First-principles data

Pt2GeTe [No. 26], (001) slab by r2SCAN+rVV10 → surface energy γ 0.63 J/m^2
divanadium pentasulfide [No. 1], (120) slab by r2SCAN (remark: perhaps lowered by a distortion) → surface energy γ 0.27 J/m^2
γ-tellurium dioxide [No. 19], (011) slab by r2SCAN → surface energy γ 0.35 J/m^2
Ba2PtIn2BiAs2 [No. 156], (10-12) slab by r2SCAN+rVV10 → surface energy γ 0.73 J/m^2
Cs3Mo2N5 [No. 167], (01-12) slab by r2SCAN → surface energy γ 0.65 J/m^2
Li11Nb12O36 [No. 1], (01-4) slab by r2SCAN (remark: perhaps lowered by a distortion) → surface energy γ 0.87 J/m^2
titanium(IV) pyrophosphate [No. 7], (010) slab by r2SCAN+rVV10 → surface energy γ 1.24 J/m^2
KInTe [No. 62], (112) slab by r2SCAN → surface energy γ 0.20 J/m^2
half-Heusler ZrCoBi, (210) slab, no spin by r2SCAN → surface energy γ 1.75 J/m^2
Ag2MgTe2 [No. 137], (102) slab by r2SCAN+rVV10 → surface energy γ 0.30 J/m^2
OsBe [No. 187], (10-10) slab by r2SCAN → surface energy γ 2.48 J/m^2
CuAu-ordered GaAlAs2, (112) slab by r2SCAN → surface energy γ 0.79 J/m^2